We ran r²SCAN+rVV10 on Ta6CN2 (space group P-31c, trigonal) and found that its energy given off on taking up solid Mg is 0.00 eV per Mg atom and its mass that the first step takes up as Mg is 0.0 %. We ran r2SCAN on KY3ThCoNi2C9 (space group Pmn21, orthorhombic) (remark: the crystal is unstable) and found that its energy given off on taking up solid Mg is 0.04 eV per Mg atom. When Sc3B4O (space group R-3m) is calculated with r2SCAN, the energy given off on taking up solid Mg is 0.00 eV per Mg atom and the mass that the first step takes up as Mg is 0.0 %. We ran r2SCAN on HoMgPt (space group P-62m) and found that its energy given off on taking up solid Mg is 0.00 eV per Mg atom and its mass that the first step takes up as Mg is 0.0 %. We ran r2SCAN on BaThN2 (space group P63/mmc, hexagonal) and found that its energy given off on taking up solid Mg is 0.16 eV per Mg atom and its mass that the first step takes up as Mg is 6.1 %. We ran r2SCAN on Y3Ni2RuAl3 (space group P-62m, hexagonal) (remark: the crystal is unstable) and found that its energy given off on taking up solid Mg is 1.03 eV per Mg atom. We ran r2SCAN on Sc2AlO (space group P63/mmc, hexagonal) (remark: the crystal is unstable) and found that its energy given off on taking up solid Mg is 0.01 eV per Mg atom. We ran r2SCAN on Hf3ZnN (space group Pm-3m, cubic) (remark: the crystal is unstable) and found that its energy given off on taking up solid Mg is 0.01 eV per Mg atom.